Simulation summary

PtAg3 in Pm-3m, at 4 GPa; SCAN; mean atomic volume: 16.0 Å³ per atom